formula & system & method & remark & ΔBE(In 3d) relative to the In mean in the defect-free film [eV] \\
\hline
amorphous In-Zn-O with In:Zn = 5:1 & In atom (with a share of the trapped electrons; neighbours O at 2.10, 2.17 and 2.24 Å; nearest metal In at 2.78 Å; 3.39 Å from the defect) at an O vacancy holding one H (charge -1; as H on metal; the missing O was bonded to 3 In; nearest metals In at 1.9 Å, In at 2.0 Å, In at 3.4 Å, In at 3.5 Å and Zn at 3.5 Å) & r2SCAN ΔSCF & not checked against measurements; a learned potential made the glass; it may ionize in a larger cell; metals trap two of the electrons, and in HSE06 such forms are almost never as stable as charge +1; without the cell's charged background, about 0.2 eV higher per unit of positive charge & -0.25 \\
In-Ga-Zn oxide (amorphous, 3:2:1 metal atomic ratio) & In atom (neighbours O at 2.13, 2.17, 2.17 and 2.22 Å; H at 1.79 Å; nearest metal In at 3.25 Å; 1.79 Å from the defect) at an O vacancy holding one H (charge -1; as H on metal; the missing O was bonded to 2 In, 1 Ga and 1 Zn; nearest metals Ga at 2.1 Å, In at 2.1 Å, Zn at 2.5 Å, In at 2.5 Å and In at 3.6 Å) & r2SCAN ΔSCF & not checked against measurements; a learned potential made the glass; metals trap two of the electrons, and in HSE06 such forms are almost never as stable as charge +1; includes a lasting rearrangement of the glass; without the cell's charged background, about 0.2 eV higher per unit of positive charge & -0.25 \\
amorphous In-Zn oxide (In:Zn = 2:1) & In atom (with a share of the trapped electrons; neighbours O at 2.13, 2.15 and 2.24 Å; nearest metal Zn at 3.20 Å; 1.56 Å from the defect) at an O vacancy (charge 0; the missing O was bonded to 3 In; nearest metals In at 1.6 Å, In at 2.0 Å, In at 2.4 Å, Zn at 3.1 Å and In at 3.5 Å) & HSE06 ΔSCF on r2SCAN geometries & not checked against measurements; a learned potential made the glass & -0.27 \\